Hg2PI in P3m1 | PBEsol+D3(BJ) | V/N: 30.0 A^3/atom